Computed values

Calculations on trigonal Ca$_2$LuH$_7$ in P3m1, no. 156 with r²SCANh yield a mean atomic volume of 11 Å^3/atom.

With r2SCAN meta-GGA, we obtain for orthorhombic Lu$_4$IrAu$_3$ in Pmm2, no. 25 (no spin) a bulk modulus K of 105 GPa.